rhombohedral PbAl$_2$SnO$_6$ in #146 | r2SCAN | lattice constant a 5.258 Å | cell parameter along the c axis 13.67 Å